Computed values

Q: What does r2SCAN with semicore states give for a Zn atom (bonded to 5 O at 1.94 to 2.29 Å) in InGaZnO4 in the amorphous state (defect-free, quenched sample 5) (remark: such values missed their lab check; a learned potential made the glass)?
A: The quadrupole coupling C_Q of ⁶⁷Zn is 22.9 MHz.